First-principles data

In-Ga-Zn oxide (amorphous, 1:1:4 metal atomic ratio), O atom (neighbours Zn at 2.01 Å (which has 4 O), Zn at 2.02 Å (4 O), Zn at 2.05 Å (4 O), Zn at 2.07 Å (4 O); 1.93 Å from the defect) at an O vacancy (charge +2; the missing O was bonded to 4 Zn; nearest metals Zn at 2.0 Å, Zn at 2.1 Å, Zn at 2.2 Å, Zn at 2.8 Å and Zn at 3.3 Å) by r²SCAN with a full core hole (remark: such values missed their lab check; a learned potential made the glass) => ΔE_onset (O K-edge XAS, relative to the same atom without the defect) -0.18 eV, O K-edge XAS spectral centroid relative to that of the same atom in the absence of the defect 0.08 eV
non-crystalline InGaZnO4, O atom (neighbours Ga at 1.85 Å (which has 4 O), Ga at 1.89 Å (4 O), Zn at 1.93 Å (4 O); 3.27 Å from the defect) at an O vacancy (charge +2; the missing O was bonded to 2 In and 1 Zn; nearest metals In at 2.2 Å, Ga at 2.4 Å, Zn at 2.7 Å, Ga at 3.0 Å and In at 3.0 Å) by r²SCAN with a full core hole (remark: such values missed their lab check; a learned potential made the glass) => ΔE_onset (O K-edge XAS, relative to the same atom without the defect) -0.07 eV, O K-edge XAS spectral centroid relative to that of the same atom in the absence of the defect 0.14 eV
In-Ga-Zn oxide (amorphous, 3:1:2 metal atomic ratio), O atom (of a hydroxyl; neighbours Zn at 1.94 Å (which has 4 O), Zn at 2.11 Å (4 O), In at 2.30 Å (6 O); H at 0.975 Å; 0.98 Å from the defect) at interstitial H (charge +1; as a hydroxyl; nearest metals Zn at 2.3 Å, Zn at 2.5 Å, Zn at 2.5 Å, In at 2.6 Å and In at 2.7 Å) by LAK with a full core hole on r²SCAN geometries (remark: such values missed their lab check; a learned potential made the glass) => ΔE_onset (O K-edge XAS, relative to the same atom without the defect) 2.04 eV, O K-edge XAS spectral centroid relative to that of the same atom in the absence of the defect 0.98 eV
indium zinc oxide (amorphous, 1 In per 1 Zn), O atom (neighbours Zn at 1.92 Å (which has 4 O), Zn at 2.02 Å (4 O), In at 2.13 Å (6 O), Zn at 2.45 Å (5 O); 2.28 Å from the defect) at an O vacancy (charge 0; the missing O was bonded to 1 In and 3 Zn; nearest metals In at 1.5 Å, Zn at 1.7 Å, Zn at 2.4 Å, Zn at 2.4 Å and In at 3.4 Å) by r²SCAN with a full core hole (remark: such values missed their lab check; a learned potential made the glass) => ΔE_onset (O K-edge XAS, relative to the same atom without the defect) 0.06 eV, O K-edge XAS spectral centroid relative to that of the same atom in the absence of the defect -0.21 eV
In-Ga-Zn oxide (amorphous, 1:1:2 metal atomic ratio), O atom (neighbours Ga at 1.84 Å (which has 4 O), Zn at 2.01 Å (3 O), Zn at 2.10 Å (4 O), In at 2.21 Å (6 O); 3.74 Å from the defect) at an O vacancy (charge +2; the missing O was bonded to 3 In and 1 Zn; nearest metals In at 2.1 Å, In at 2.2 Å, Zn at 2.4 Å, In at 2.8 Å and Zn at 3.5 Å) by r²SCAN with a full core hole (remark: such values missed their lab check; a learned potential made the glass; includes a lasting rearrangement of the glass) => ΔE_onset (O K-edge XAS, relative to the same atom without the defect) -0.26 eV, O K-edge XAS spectral centroid relative to that of the same atom in the absence of the defect 0.21 eV
amorphous In-Ga-Zn oxide (In:Ga:Zn = 1:2:1), O atom (of a hydroxyl; neighbours In at 2.12 Å (which has 6 O), In at 2.31 Å (6 O); H at 0.967 Å; 0.97 Å from the defect) at interstitial H (charge +1; as a hydroxyl; nearest metals In at 2.7 Å, Ga at 2.9 Å, In at 2.9 Å, Ga at 3.2 Å and Ga at 3.3 Å) by r²SCAN with a full core hole (remark: such values missed their lab check; a learned potential made the glass; includes a lasting rearrangement of the glass) => ΔE_onset (O K-edge XAS, relative to the same atom without the defect) 1.82 eV, O K-edge XAS spectral centroid relative to that of the same atom in the absence of the defect 0.42 eV
indium gallium oxide (amorphous, 3 In per 1 Ga), O atom (neighbours Ga at 1.86 Å (which has 4 O), In at 2.13 Å (5 O), In at 2.21 Å (5 O); 2.43 Å from the defect) at an O vacancy (charge +2; the missing O was bonded to 3 In and 1 Ga; nearest metals In at 2.2 Å, Ga at 2.3 Å, In at 2.3 Å, In at 2.8 Å and Ga at 3.1 Å) by r²SCAN with half a core hole (remark: such values missed their lab check; a learned potential made the glass) => ΔE_onset (O K-edge XAS, relative to the same atom without the defect) 0.06 eV, O K-edge XAS spectral centroid relative to that of the same atom in the absence of the defect -0.10 eV
indium zinc oxide (amorphous, 1 In per 3 Zn), O atom (of a hydroxyl; neighbours Zn at 1.97 Å (which has 4 O), Zn at 2.07 Å (4 O), Zn at 2.15 Å (4 O); H at 1.006 Å; 1.01 Å from the defect) at interstitial H (charge +1; as a hydroxyl; nearest metals Zn at 2.4 Å, Zn at 2.5 Å, Zn at 2.6 Å, In at 2.7 Å and Zn at 2.8 Å) by r²SCAN with half a core hole (remark: such values missed their lab check; a learned potential made the glass; includes a lasting rearrangement of the glass) => ΔE_onset (O K-edge XAS, relative to the same atom without the defect) 1.84 eV, O K-edge XAS spectral centroid relative to that of the same atom in the absence of the defect 1.19 eV
amorphous In-Ga-Zn oxide (In:Ga:Zn = 2:1:2), O atom (neighbours Ga at 1.80 Å (which has 4 O), Zn at 1.91 Å (4 O), Zn at 1.94 Å (4 O); 3.54 Å from the defect) at an O vacancy (charge +2; the missing O was bonded to 1 In and 3 Zn; nearest metals Zn at 1.8 Å, Zn at 2.7 Å, In at 3.1 Å, Zn at 3.5 Å and Ga at 3.6 Å) by r²SCAN with half a core hole (remark: such values missed their lab check; a learned potential made the glass; includes a lasting rearrangement of the glass) => ΔE_onset (O K-edge XAS, relative to the same atom without the defect) -0.58 eV, O K-edge XAS spectral centroid relative to that of the same atom in the absence of the defect 0.18 eV